First-principles data

ωB97M-V//r2SCAN+rVV10 with a CCSD(T) cluster correction run on 2×1-reconstructed Si(100) with OH and H sharing each dimer and no alternation of the OH side along the row, reaction O-H* + GaMe3 → O-GaMe2* + CH4 (first ligand exchange), 1.18 nm² cell (remark: not checked against measurements; includes a rearrangement after desorption) finished: energy required to desorb the gaseous product = -0.11 eV
harmonic transition-state theory on rev-vdW-DF2 run on surface reaction AlH(CH₃)₂Cl_ads → Al(CH₃)₂Cl_ads + H_ads on Al₃Sc(111), Al/Sc termination (remark: this method missed its lab check on barriers) finished: log10 of the forward rate constant in s⁻¹ at 200 °C = 11.5, log10 of the forward rate constant in s⁻¹ at 300 °C = 11.6, log10 of the forward rate constant in s⁻¹ at 400 °C = 11.8, log10 of the reverse rate constant in s⁻¹ at 300 °C, per site at unit coverages = 9.6
HSE06-D3(BJ)//r2SCAN+rVV10 run on wurtzite-structure (B4) CoO(0001) with 5.7 bridging OH per nm², standing in for the native oxide of cobalt, bis(ethylcyclopentadienyl)ruthenium adsorbed on a full inhibitor layer of aniline (bound by aniline + OH* → C6H6N* + H2O; 3.6 per nm²), 1.40 nm² cell (remark: not checked against measurements) finished: adsorption energy of the intact molecule, negative when bound = -0.86 eV
r²SCAN run on Ir (space group Fm-3m), P trapped at a vacancy (remark: not checked against measurements; the small cell strains the interstitial, raising its energy) finished: log10 of the vacancy concentration per host atom required to trap 50% of the P at 100 °C = -51.8, log10 of the vacancy concentration per host atom required to trap 50% of the P at 400 °C = -29.7, log10 of the vacancy concentration per host atom required to trap 50% of the P at 800 °C = -19.5
optB88-vdW//rev-vdW-DF2 run on cleavage of nitrogen from surface-bound CH₂N, with CH₂ and N both staying adsorbed, on TaSi₂(10-12) terminated by silicon (remark: not checked against measurements; the surface itself rearranges) finished: energy of reaction with all species adsorbed separately = -0.58 eV
r2SCAN+rVV10 run on a 2-atom Pd cluster on monolayer h-BN, lowest flat-lying form finished: minimum Pd–Pd distance within the cluster = 2.68 Å, d_min to surface N = 2.17 Å, Q_Bader of the cluster = 0.06 e, total Hirshfeld spin moment of the cluster = 0.0 μ_B, E_adh, frozen free-cluster reference (positive = bound) = 1.74 eV
r²SCAN run on cubic Cu (space group Fm-3m, no. 225), under a constant hydrostatic pressure of 8 GPa, in shear on (111) along [11-2], other stresses relaxed, stress and strain counted from the hydrostatic state finished: minimum phonon frequency over q-points commensurate with a small supercell at a shear strain of 10.5% (excluding acoustic modes at Γ, imaginary given as negative) = 2.46 THz
r²SCAN run on 4H-SiC (space group P6₃mc, no. 186), P interstitial (Pᵢ), 4H polytype, charge +1 finished: distance from P to each of its 2nd to 3rd closest Si neighbors = 2.40 Å, k_stretch(P–Si) for the 2nd–3rd closest Si atoms to P = 5.4 eV/Å²
LDA run on wurtzite-structure Al₀.₆₇Sc₀.₃₃N with 16.7% of its cation sites occupied by Y, (0001) film at 0% biaxial strain, one quasi-random Al24Sc16Y8N48 cell, single domain (remark: the same calculation in r2SCAN+rVV10 missed its lab check) finished: piezoelectric charge constant d33,f of a clamped film, perpendicular to the film plane = 22.37 pm/V
r2SCAN+rVV10 run on amorphous InGaZnO₄ bearing 6.9 OH per nm², with adsorbed F₂, coverage 0.86 per nm², reacted: split into F (on Ga and Zn) and F (on Ga), 1 F-F bond opened (remark: one small patch, and a learned potential made the glass; the surface is metastable, as it has a lower form) finished: nonlocal correlation contribution to the adsorption energy (dispersion) = -0.19 eV
optB88-vdW//rev-vdW-DF2 run on reaction Ti(N(CH3)2)4(g) + 1/2 [Al(N(CH3)2)3]2(g) + 1/2 H2(g) → TiAl(s) + 4 HN(CH3)2(g) + 3 CH3NCH2(g) (remark: this method missed its lab check, putting depositions too far uphill) finished: reaction energy without zero-point or thermal corrections = 6.76 eV, reaction free energy ΔG(T = 200 °C, p_i = 1 bar for each gas) = 2.71 eV, reaction free energy ΔG(T = 300 °C, p_i = 1 bar for each gas) = 1.91 eV, reaction free energy ΔG(T = 400 °C, p_i = 1 bar for each gas) = 1.12 eV
HSE06 ΔSCF on r2SCAN geometries run on non-crystalline In-Zn oxide of metal composition In:Zn = 1:2, Zn atom (with a share of the trapped electrons; neighbours O at 1.92, 1.96 and 2.02 Å; nearest metal In at 2.67 Å; 1.98 Å from the defect) at an O vacancy (charge 0; the missing O was bonded to 2 In and 2 Zn; nearest metals In at 2.0 Å, Zn at 2.0 Å, Zn at 2.1 Å, In at 2.4 Å and Zn at 3.4 Å) (remark: not checked against measurements; a learned potential made the glass; it may ionize in a larger cell) finished: Zn 2p BE shift vs. mean Zn BE of the defect-free film = -0.17 eV
r²SCAN run on orthorhombic TiSi₂ (space group Fddd, no. 70), unsupported 0.41-nm-thick nanosheet with (010) faces, made, with a the shortest axis and c the longest, 6 atomic layers, both faces Si-terminated and cut 0.72 Å above the next Ti layer (remark: this method missed its lab check on elements' work functions; partly reconstructed from the ideal cut) finished: work function = 4.41 eV
harmonic transition-state theory on rev-vdW-DF2 run on surface reaction HCHO(ads) → HCO(ads) + H(ads) on ScSi(010) with mixed Sc/Si termination (c < a < b) (remark: this method missed its lab check on barriers; the program warned about an electronic state) finished: log10 of the reverse rate constant in s⁻¹ at 300 °C, per site at unit coverages = 6.2
GGA-PBEsol run on tetragonal (P42/nmc) HfO2 with Sn on 6.25% of the cation sites and uncompensated vacancies on 3.12% of the O sites, stress-free, one quasi-random Hf30Sn2O62 cell (remark: the same calculation in r2SCAN+rVV10 missed its lab check; the tetragonal cell is distorted, and is tetragonal only on average; the cell is held, and may deform if free) finished: one third of the trace of the static dielectric tensor at fixed strain = 44.6, ε_min^S (static, smallest principal value) = 21.9, intermediate principal static dielectric constant at constant strain = 52.3, largest eigenvalue of the static dielectric tensor at fixed strain = 59.6
PBEsol on r2SCAN geometries run on fluorinated monoclinic HfO2(-111), with 18.3 F per nm², one impact of a neutral 50 eV Ar atom, incident along the normal, on a line that passes 1.14 Å from F 1.0 Å above the top and 1.30 Å from Hf 0.5 Å below the top, slab at 0 K, at the moment of the greatest force on the projectile (remark: not checked against measurements; one trajectory, not a mean) finished: relative potential energy (reference: substrate at rest, projectile far from the surface) = 20.70 eV
PBEsol ΔSCF on r2SCAN+rVV10 geometries run on (111) surface of TiN with a full oxygen overlayer where the next nitrogen layer would lie and hydrogen on every third oxygen atom, C atom (in C6H19N2Si, which has no bond to the surface; bonded to 3 H and Si; C-Si 1.87 Å) of reacted SiMe2(NMe2)2 (turned into C6H19N2Si (with H from the slab, with no bond to the surface)), coverage 1.08 per nm² (remark: its lab check passed, but had no case like this; an idealized termination; other products may be lower; a charge-transfer final state, so the main line may lie higher) finished: carbon 1s electron binding energy below the Fermi level after calibration against a single experimental peak = 286.25 eV
r2SCAN-D4/SMD//B3LYP-D4 with 12 explicit outer waters run on [Ge(OH)₆]²⁻(aq) + H₂O₂(aq) ⇌ [Ge(HO₂)(OH)₅]²⁻(aq) + H₂O, ligand, in any protonation state: peroxide (remark: not checked against measurements, and ωB97M-V/SMD's mean absolute error on binding constants is 1.8 log units) finished: log_10 K (25 °C) = 3.2
LAK + defect scattering theory run on hexagonal Ru (space group P6₃/mmc, no. 194), Zn substitutional (ZnRu) finished: direction-averaged residual resistivity per atomic percent in the dilute limit = 6.45 μΩ cm per at.%
LDA on rescaled PBEsol geometries run on cubic NiAl(501) (space group Pm-3m, no. 221), unreconstructed, vicinal to Al-ended (100), second lowest-energy edge termination in PBEsol at midway chemical potentials, whose least coordinated atom is Al with 6 neighbours, with 0.5 more Al atoms per period than the crystal and its terraces would have (remark: not checked against measurements; may include a rearrangement that the flat terrace's cell can't make) finished: specific surface energy (chemical potentials midway between the pure elements' limits) = 2.40 J/m²
rev-vdW-DF2 run on HCHO on Al/Ir-terminated IrAl(110) (remark: this method missed its lab check on binding energies) finished: harmonic ΔG_ads at 200 °C, 10 Pa = -0.01 eV, harmonic ΔG_ads at 300 °C, 10 Pa = 0.26 eV, harmonic ΔG_ads at 400 °C, 10 Pa = 0.52 eV
r2SCAN+rVV10 run on TiCl₄ on fluorinated α-Al₂O₃(0001), terminal F density 5.1 nm⁻², bridging F density 5.1 nm⁻², coverage 0.73 per nm², intact finished: shortest bond from adsorbate Cl to surface Al = 2.22 Å, shortest bond from adsorbate Ti to surface F = 2.03 Å, largest change in titanium-chlorine bond length on adsorption = 0.358 Å
r2SCAN molecular dynamics run on pristine Pt(111), one impact of a neutral 6.8 eV Xe atom, incident at 45° from the normal, on a line that passes 0.89 Å from Pt at the top and 1.11 Å from Pt at the top, slab at 0 K, depths below the host's highest atom, negative above it (remark: one trajectory, not a mean) finished: slab kinetic energy at 118.7 fs = 0.86 eV, slab kinetic energy at 141.7 fs = 2.39 eV, slab kinetic energy at 200.7 fs = 1.48 eV, slab kinetic energy at 229.4 fs = 1.15 eV, slab kinetic energy at 258.1 fs = 1.38 eV, slab kinetic energy at 315.9 fs = 1.57 eV
r2SCAN+rVV10 run on unsupported (0001) nanosheet of 2 cation layers taken from the wurtzite polymorph of AlN (P6_3mc), 2×2 cell, with 3 × (F⁻ added on the positive face and H⁺ added on the negative face) per 33 Å² cell (remark: not checked against measurements; sensitive to the arrangement of H) finished: E_vac(P+ face) − E_vac(P− face) = 4.41 eV